[DFT-r2SCAN] Ti6GaSbH2 in P4/mmm: volume = 13.7 Å³ per atom
[r²SCAN+D4] Hf3C2 in #164: volume = 14.8 Å³ per atom
[r²SCAN+rVV10] In4Te2S in #10: volume = 30.0 Å³ per atom
[DFT-r2SCAN] TiV2Pt in P42/mmc: volume = 14.4 Å³ per atom
[DFT-r2SCAN] Fe2CoAl in #71: volume = 11.9 Å³ per atom
[DFT-r2SCAN] Sr5Ca4MgTe10 in #10: volume = 35.2 Å³ per atom
[r²SCAN+rVV10] NaGa3Se5 in P21/c: volume = 27.7 Å³ per atom
[DFT-r2SCAN] hafnium(II) oxide in #189: volume = 12.4 Å³ per atom
[DFT-r2SCAN] MgTiNi2Bi2 in #122: volume = 19.0 Å³ per atom
[DFT-r2SCAN] 21R hexagonal perovskite Ba7Ca2Mn5O20: volume = 14.8 Å³ per atom
[DFT-r2SCAN] Al5Ge3 in #51: volume = 18.7 Å³ per atom
[DFT-r2SCAN] Sc2Mg6N in #166: volume = 20.4 Å³ per atom
[r²SCAN+rVV10] Li2Zn2InGa5As8 in #25: volume = 21.2 Å³ per atom
[DFT-r2SCAN] FeBe3Al2 in #194: volume = 10.5 Å³ per atom
[DFT-r2SCAN] β-platinous iodide in #14: volume = 34.9 Å³ per atom
[DFT-r2SCAN] Ni8Cu in #139: volume = 10.6 Å³ per atom
[DFT-r2SCAN] Ni7Pd in #225: volume = 11.2 Å³ per atom
[DFT-PBEsol] MgCoIn2 in #136: volume = 19.3 Å³ per atom
[DFT-r2SCAN] Ga4SiAs4 in #157: volume = 22.5 Å³ per atom
[DFT-r2SCAN] Al3Ti4Ta2NbO20 in Cm: volume = 10.3 Å³ per atom
[DFT-r2SCAN] VMnCo4Ge2 in #141: volume = 11.7 Å³ per atom
[DFT-r2SCAN] WRe3Ir in #38, without spin polarization: volume = 14.8 Å³ per atom
[DFT-r2SCAN] KSnBi in #186: volume = 38.7 Å³ per atom
[PBE0] LaZrSbO6 in P312: volume = 14.4 Å³ per atom